Calculated properties

Pb$_{2}$ZnSnTe$_{4}$ (space group P4/mmm, no. 123) was studied in SOGGA, where its ΔE$_{f}$ equals -0.21 eV atom⁻¹.

Within SevenNet-l3i5 (machine-learned potential), MnCoNi$_{6}$ (space group Pmm2, no. 25) is found to have a ΔE$_{f}$ of -0.03 eV atom⁻¹.

Within AM05, Rb$_{2}$TiBr$_{4}$I$_{2}$ (space group C2/m, no. 12) (remark: doubtful: it includes the strain energy of another functional's geometry) is found to have a ΔE$_{f}$ of -1.40 eV atom⁻¹.

Within SCAN, CaScAu$_{2}$Ge$_{2}$ (space group P$\bar{3}$m1, no. 164) (remark: doubtful: it includes the strain energy of another functional's geometry) is found to have a ΔE$_{f}$ of -0.90 eV atom⁻¹.